First-principles data

revPBE run on kagome-staircase nickel orthovanadate finished: energy of formation = -1.49 eV/atom
vdW-DF2 run on Ti₂GeC MAX phase in P6₃/mmc finished: energy of formation = -0.66 eV/atom
GGA-PBE run on α-thorium dicarbide finished: energy of formation = -0.25 eV/atom; vs measured: formation enthalpy = -117.2 kJ/mol (monoclinic, 298 K)
PBE0 run on Cu2MnIn in Fm-3m finished: energy of formation = -0.13 eV/atom